DFT results

- trigonal SrSnGe (strontium tin germanide) (P3m1): r2SCAN G 26.9 GPa, Young's modulus 67.1 GPa, ν 0.25, crystallographic density Dx 5.27 g/cm3, K 42.9 GPa, universal anisotropy index A^U 1.2
- tetragonal Cr-Fe compound CrFe7 (I4/mmm): r2SCAN interband imaginary permittivity ε″ at 0.5 eV 74, interband imaginary permittivity ε″ at 0.75 eV 60, interband imaginary permittivity ε″ at 1 eV 48, interband imaginary permittivity ε″ at 1.25 eV 42, interband imaginary permittivity ε″ at 1.5 eV 36, interband imaginary permittivity ε″ at 2 eV 29